adsorbed H2 on bare amorphous InGaZnO4, 0.86 intact molecules per nm² by r²SCAN+rVV10 (remark: not checked against measurements; one small patch, and a learned potential made the glass) → adsorption energy (negative if bound) -0.23 eV
SiH3OC(CF3)(CHC(CF3)(O)) adsorbed on Ir(211) by optB88-vdW//rev-vdW-DF2 (remark: the same calculation in rev-vdW-DF2 missed its lab check; some starts fell apart, so it may be short-lived) → adsorption energy (negative if bound) -2.72 eV, formation energy (against H2O(g), CH4(g), SiH4(g), HF(g) and H2(g)) 6.50 eV
MeSO3H adsorbed on amorphous SiO2 with 4.1 Si-CH3 per nm², coverage 0.69 per nm², intact by rev-vdW-DF2//r²SCAN+rVV10 (remark: not checked against measurements; one small patch, and a learned potential made the glass) → adsorption energy (negative if bound) -0.71 eV
SiH3OH/Mo(110) by r²SCAN+rVV10//rev-vdW-DF2 (remark: the same calculation in rev-vdW-DF2 missed its lab check; some starts fell apart, so it may be short-lived) → adsorption energy (negative if bound) -2.93 eV, formation energy (against H2O(g), SiH4(g) and H2(g)) -3.61 eV
HfCl4 on F-terminated Si(111), all top-layer Si dangling bonds capped by F, 0.87 intact molecules per nm² by RPA+rSE@PBEsol//r²SCAN+rVV10 (remark: not checked against measurements; an idealized termination; at best metastable, as a reacted form is lower in r2SCAN+rVV10) → adsorption energy (negative if bound) -0.35 eV
SiBr4 on fluorinated α-Al2O3(0001), bridging F density 15.3 × 10¹⁴ cm⁻², 0.73 intact molecules per nm² by rev-vdW-DF2//r²SCAN+rVV10 (remark: not checked against measurements) → adsorption energy (negative if bound) -0.32 eV
CH3CH2CH2CH3 on the Al/Ir-terminated (110) surface of IrAl by RPBE//rev-vdW-DF2 (remark: the same calculation in rev-vdW-DF2 missed its lab check) → adsorption energy (negative if bound) 0.28 eV, formation energy (against CH4(g) and H2(g)) 2.66 eV
MoCl5 on clean monoclinic HfO2(-111), 0.76 intact molecules per nm² by RPBE-D3//r²SCAN+rVV10 (remark: not checked against measurements; at best metastable, as a reacted form is lower in r2SCAN+rVV10) → adsorption energy (negative if bound) -2.89 eV
CoCp2 adsorbed on Si0.5Ge0.5(100)-(2×1), with one H on each dimer atom, 0.82 intact molecules per nm² by rev-vdW-DF2//r²SCAN+rVV10 (remark: not checked against measurements; the gap nearly closes, so it's sensitive to the cell and method; one random arrangement of the alloy) → adsorption energy (negative if bound) -0.51 eV
EtSH adsorbed on bare NiSi(010), in the setting Pnma, whose b is the shortest axis, 0.89 intact molecules per nm² by vdW-DF2 (remark: not checked against measurements; the thin slab distorts; the surface is metastable, as it has a lower form; at best metastable, as a reacted form is lower in r2SCAN+rVV10) → adsorption energy (negative if bound) -0.60 eV
acetic acid adsorbed on clean Ru(0001), 0.99 intact molecules per nm² by vdW-DF2 (remark: the same calculation in r2SCAN+rVV10 missed its lab check) → adsorption energy (negative if bound) -0.67 eV
HfCl4 adsorbed on fluorinated anatase TiO2(001), with 4.7 terminal F per nm², 0.78 intact molecules per nm² by HSE06-D3//r²SCAN+rVV10 (remark: not checked against measurements; the real surface's reconstruction is left out) → adsorption energy (negative if bound) -2.18 eV
ZnEt2 adsorbed on amorphous Si3N4 with 4.3 NH2 and 4.3 NH per nm², 0.43 intact molecules per nm² by RPBE-D3//r²SCAN+rVV10 (remark: not checked against measurements; one small patch, and a learned potential made the glass; the surface is metastable, as it has a lower form) → adsorption energy (negative if bound) -1.00 eV
CH3NC(CH3)NCO/Cu(111) by r²SCAN+rVV10//rev-vdW-DF2 (remark: the same calculation in rev-vdW-DF2 missed its lab check) → adsorption energy (negative if bound) -1.67 eV, formation energy (against CH4(g), NH3(g), H2O(g) and H2(g)) 5.79 eV
acetic acid adsorbed on bare monoclinic ZrO2(-111), 0.75 intact molecules per nm² by RPA@PBEsol//r²SCAN+rVV10 (remark: not checked against measurements; at best metastable, as a reacted form is lower in r2SCAN+rVV10) → adsorption energy (negative if bound) -1.44 eV